Simulation summary

* triclinic AlIn$_3$Ga$_2$As$_6$ [P1, #1]: PBEsol enthalpy of mixing ΔH$_{mix}$ from the Cc end members In$_2$GaAs$_3$ and Al$_2$GaAs$_3$ 5.187 meV per atom